Computed values

AlMeCl2 adsorbed on α-cristobalite SiO2(101) with 2.4 OSiMe3 and 2.4 OH per nm², coverage 0.61 × 10¹⁴ cm⁻², molecular state; HSE06-D3//r²SCAN+rVV10 (remark: not checked against measurements; distant slab atoms move, so it may depend on the cell's size; one of several forms of this termination; counts from the monomer, though the vapour can be largely dimers); ΔE_ads (negative means binding): -1.46 eV